bilayer of GaSe-type Ga2SSe (Se-Ga-Ga-S from the bottom) on GaS sliding from AbbA BccB to AbbA CaaC stacking, sites lettered from the bottom, anions in capitals, strained to a common lattice by HSE06-D3(BJ) on r2SCAN+rVV10 geometries (remark: not checked against measurements) → change in the electrostatic potential step (top vacuum minus bottom vacuum) 21.2 mV, switchable P_2D (half the absolute change in vertical dipole per area) 0.094 pC/m